DFT results

When LiHBrCl (Cm) is calculated with r²SCAN+rVV10, the heat of formation is -1.15 eV atom⁻¹.